{"compound": "Mg6Sc6ZrTi2", "space_group": "Fmmm", "method": "mBEEF", "remark": "doubtful: it includes the strain energy of another functional's geometry", "mixing enthalpy with respect to I4/mmm Mg2Sc2Zr and I4/mmm Mg2Sc2Ti [meV per atom]": 3.733}